First-principles data

PBE predicts that a 2D sheet of MoS6W2 (uniaxial Δa/a_0 = +2.4%, with a the shortest lattice vector) has an average electron effective mass of 0.36 mₑ.

PBEsol gives CdO3Sn2 (C2/m, No. 12) (-1.2% [010] uniaxial strain) an average electron effective mass of 0.41 mₑ.

PBE predicts that CdO4Zn3 (Cm, No. 8) has an average electron effective mass of 0.08 mₑ.

GFN1-xTB (tight binding) predicts that C5GeSi4 (Cm, No. 8) (at a pressure of 4 GPa) has an average electron effective mass of 0.41 mₑ.